At the r²SCAN level, TiTaRu$_{2}$ in Fm-3m shows a bulk modulus of 252 GPa.
According to r2SCAN+rVV10, Zn$_{2}$Al$_{2}$S$_{5}$ in P2$_{1}$ has a volume of 20 Å³ per atom.
At the r²SCAN level, Mn$_{5}$C$_{2}$ in C2/c shows a formation energy of 0.0 eV per atom.
At the PBEsol+DMFT at 600 K with a fixed double counting level, TiPd2Al3 in P4/mmm shows a magnetic ions' share of the states at the poorer edge of the gap by DMFT, taken as 0 if there is no gap or a wide band sets it of 0.00 %.
According to r²SCAN, cobalt monoboride in Pnma has a shear modulus of 164 GPa and a Young's modulus of 422 GPa.
According to r²SCAN, Ca$_{2}$Zn$_{3}$Pb$_{6}$(0 2 1) in Cmcm has a surface energy of 0.5 J/m².
At the r²SCAN level, Co$_{4}$Pd$_{3}$ in I4/mmm shows a net magnetic moment of 1.2 μB per atom.
According to HSE06, lithium oxide chloride in P6$_{3}$/mmc has a theoretical band gap of 3.2 eV.
According to r2SCAN+rVV10, orthorhombic strontium dihydride has a density of 3.39 g/cm³, an energy above competing phases of -594 meV/atom and a cohesive energy of 2.89 eV/atom. As measured, SrH2 (Pnma) has a density of 3.27 g/cm³ (distorted PbCl2 type) and a cohesive energy of 2.69 eV per atom.
At the diffusion Monte Carlo on cohesion (with LDA's fixed nodes, against r2SCAN+rVV10) level, cesium tetrafluoridobromate(III) in Immm shows a correction by diffusion Monte Carlo to the cohesive energy of -0.22 eV per atom.
According to GGA-PBEsol, Sc$_{2}$Ni$_{2}$Pb in Cmmm (compare: mixture) has a volume in PBEsol of 17.53 Å³ per atom and a formation energy in PBEsol of -0.510 eV per atom.
At the r²SCAN level, the (120) surface of TlO(OH) in Pmn21 shows a surface energy of 0.7 J/m².